Calculated properties

r2SCAN gives neutral antisite Ag on the Sc sublattice (Ag_Sc) in Sc2AgAl2 in P4/mbm, no. 127 (30-atom supercell) an electronic density of states near the Fermi level (within about 0.4 eV) of 0.630 states/eV per atom.
r2SCAN predicts that the (100) surface of SnSi4C in Imm2 (5.4 Å film) has a workfunction of 5.07 eV.
EAM (force field) gives Pt7Ag2 in P-31m, no. 162 a second-order elastic constant C44 of 54.32 GPa, an isotropic Poisson ratio (VRH) of 0.385, an aggregate compressional wave velocity V_P of 4.147 km/s, a transverse acoustic velocity v_T in polycrystalline form of 1.790 km/s and a Θ_D (elastic) of 243.7 K.
r2SCAN gives Al6PAs5 in C2 an E_form of -0.65 eV atom⁻¹.
r2SCAN gives a (001)-oriented AgCu surface in P2_1/m, no. 11 (17.9 Å thick film) a nearest-neighbor distance averaged over all atoms of 2.565 Å, a film thickness (nucleus to nucleus) of 16.67 Å and a shortest interatomic distance d_min of 2.465 Å.
HSE06 predicts that Bi on the Sn site (Bi_Sn) (site 2 of 3) in Sn5Te7 in P-3m1, no. 164 (1 in every 15 substituted) (remark: doubtful: it includes the strain energy of another functional's geometry) has a substitutional energy of -0.02 eV.
HSE06 gives Fe25Ir2 in R3m, no. 160 (widely separated impurity pair) an electronic density of states near the Fermi level (within about 0.4 eV) of 0.499 states/eV per atom, a spin polarization near E_F of -52.96 % and a maximum spin magnetic moment on a single atom of 3.013 μB.
HSE06 gives the (010) surface of Rb5H3Cl2 in C2/m (6.5 Å film) a film thickness (nucleus to nucleus) of 5.340 Å and a shortest interatomic distance d_min of 2.766 Å.
r2SCAN gives Ca on the K site (Ca_K) in Rb2KNbO4 in I-42m, no. 121 (1 in every 4 substituted) (remark: doubtful: the moment doesn't fit the electron count, so bands are partly filled on this k-mesh) a calculated widest band gap in the vicinity of the Fermi level of 3.321 eV and a calculated HOMO-LUMO gap of 0.000 eV.
mBEEF gives neutral antisite Ga on the Rh sublattice (Ga_Rh) in Rh2Ga5 in P-1, no. 2 (28-atom supercell) an electronic density of states near the Fermi level (within about 0.4 eV) of 0.275 states/eV per atom.
r2SCAN+D3(BJ) gives Hf2SnSSe5 in Cm, no. 8 a CBM effective mass of 0.43 m_0.
HSE03 predicts that S substituting for Se (3-fold site) in Pt4CuSe8 in R-3m (1 in 16) has an electronic density of states near the Fermi level (within about 0.4 eV) of 0.181 states/eV per atom.
r2SCAN+SOC predicts that a neutral Si-site vacancy (V_Si) (next to 8 Mo and 2 P) in Mo10Si5P in C2, no. 5 (pure-element reservoirs, 32-atom supercell) has an E_f of 1.32 eV.
r2SCAN+D3(BJ) predicts that Cl substituting for Te (3-fold site) in a sheet of As2Te3 (16.7% Cl) (remark: doubtful: the moment doesn't fit the electron count, so bands are partly filled on this k-mesh) has a calculated HOMO-LUMO gap of 0.000 eV.
MS-B86bl predicts that Pb on the In site (Pb_In) in InAl2As3 in Cc, no. 9 (1 in every 8 substituted) (remark: doubtful: it includes the strain energy of another functional's geometry) has a substitutional energy of 1.31 eV.
r2SCAN predicts that a (100)-oriented HfFeNiSi2 surface in I-4m2, no. 119 (7.4 Å thick film) has a net magnetization of 0.49 μ_B/atom.